| compound | system | method | remark | result |
|---|---|---|---|---|
| a Si dangling bond (backed by two Si and one O) near the interface of HfO2/SiO2 on Si(001) | 0.5 Å into the Si from interface 4, the lower (001) face of Si against SiO2, total charge +1, reaction: Si-H + H in a bond of the channel → bare Si + H2 | HISS | one path at one site in one model; the same calculation in HSE06 missed its lab check | relative energy of the initial configuration (zero: isolated neutral dangling bond + gaseous H2 + hole at the top of the Si valence band) -0.97 eV; TS energy vs. isolated DB⁰ + H2(g) + h⁺ at the Si VBM 0.43 eV; E_final − [E(isolated DB⁰) + E(H2, gas) + E(h⁺ at Si VBM)] -0.50 eV |
| a Si dangling bond (backed by two N and one O) near the interface of Si2N2O on Si(001) | 3.4 Å into the amorphous Si2N2O from interface 2, total charge +1, reaction: Si-H + H on an anion → bare Si + H2 | HISS | one path at one site in one model; the bonds that change differ from those named; the reactants have a lower arrangement; not checked against measurements | relative energy of the initial configuration (zero: isolated neutral dangling bond + gaseous H2 + hole at the top of the Si valence band) -1.01 eV |
| Si dangling-bond defect of the Si_2O≡Si type near the interface of Al2O3 on Si(001) | 0.6 Å into the Si from interface 2, the lower (001) face of Si against Al2O3, total charge +1, reaction: Si-H + H on an anion → bare Si + H2 | HISS | one path at one site in one model; the reactants have a lower arrangement; the same calculation in HSE06 missed its lab check | relative energy of the initial configuration (zero: isolated neutral dangling bond + gaseous H2 + hole at the top of the Si valence band) -0.60 eV |
| silicon dangling bond with two O back-bonds and one Si back-bond near the SiO2/Si(111) interface | 1.4 Å into the amorphous SiO2 from interface 1, total charge +1, reaction: Si-H + H on an anion → bare Si + H2 | HISS | one path at one site in one model; the reactants have a lower arrangement; the same calculation in HSE06 missed its lab check | relative energy of the initial configuration (zero: isolated neutral dangling bond + gaseous H2 + hole at the top of the Si valence band) -1.17 eV |